Simulation summary

* Ge substituting for Cu in amorphous Cu$_{50}$Ta$_{50}$, sample mean, one value per site: PBEsol on r²SCAN geometries (remark: the same calculation in r2SCAN missed its lab check; a learned potential made the glass; only 1 site gave a value; sites were chosen for an easy hop of the host's atom) activation energy of the vacancy hop relative to Cu's own (barrier difference less binding) 0.20 eV
* Re on Cu's site in amorphous Cu50Zr50, mean over sites: PBEsol on r²SCAN geometries (remark: the same calculation in r2SCAN missed its lab check; a learned potential made the glass; some hops end in hardly any well; only 1 site gave a value; sites were chosen for an easy hop of the host's atom) activation energy of the vacancy hop relative to Cu's own (barrier difference less binding) -0.19 eV